{"compound": "Al2CuAsS2", "space_group": "I-4m2", "method": "DFT-PBEsol", "lowest Γ-point phonon frequency excluding acoustic modes (imaginary reported as negative) [1/cm]": 74.05}
{"compound": "HgMg3Se4", "space_group": "P-43m", "method": "MACE-MPA-0 (machine-learned potential)", "formation enthalpy [eV per atom]": -0.99}
{"compound": "ordered Hg0.5Zn0.5O", "space_group": "I-42d", "method": "DFT-r2SCAN", "theoretical density [g/cm^3]": 8.614, "average nearest-neighbor distance [Å]": 2.041, "lattice parameter a [Å]": 4.997, "c-axis lattice parameter [Å]": 9.201, "⟨dNN⟩ (Hg site, 4-fold coordination) [Å]": 2.276}
{"compound": "ZnHgC4N4S4", "space_group": "I-4", "method": "DFT-r2SCAN", "formation enthalpy [eV per atom]": 0.05}